Calculated properties

* intermetallic HfTi3Cr2Ir2 (I4mm, no. 107): optPBE-vdW ΔHf -0.52 eV per atom
* Cl4Cs2F2Mn (I4/mmm, no. 139), neutral Va_{F} center, 36-site supercell: DD-r²SCANH calculated maximum gap around the Fermi energy 3.090 eV, calculated ε(lowest unoccupied) − ε(highest occupied) 3.090 eV, total magnetic moment per cell 13 Bohr magnetons, largest single-site spin moment (m_max) 3.668 Bohr magnetons
* CoPt5Ni6 (Immm), (001) surface, 11.2 Å film: r2SCAN mean distance to the closest neighbouring atom 2.525 Å, film thickness measured between the outermost atomic centers 9.412 Å, minimum nearest-neighbour distance 2.436 Å
* zirconium aluminum telluride (Zr6AlTe2) (P31m, no. 157), neutral Zr_{Te} center, 27-atom supercell, elemental reference states: PBEsol E_f 3.25 eV
* C3Si2Ti(100) surface (Imm2, no. 44), 9.4 Å thin film: HSE06 VBM depth below vacuum 5.15 eV
* intermetallic Au5Ag (P4/mmm, no. 123), neutral Va_{Au} center (site 2 of 3), silver-rich, 24 atoms/cell: r²SCAN+SOC (remark: doubtful: it includes the strain energy of another functional's geometry) E_f 0.47 eV
* intermetallic SrMg4Y3 (P4/mmm, no. 123), Cd_{Mg} center, substituted fraction x = 1/16: r2SCAN substitutional energy -0.61 eV
* Ag2GeS2Te(010) surface (Imm2, no. 44), 5.9 Å thin film: PBEsol+D3(BJ) (remark: doubtful: it includes the strain energy of another functional's geometry) surface energy σ 0.55 J m-2